Formula	Space group	System	Functional	Density of states within about 0.4 eV of the Fermi level [states/eV per atom]
cubic TiPtCuAl	F$\bar{4}$3m	neutral Al-on-Pt antisite defect, simulation box of 32 atoms	HSE	0.254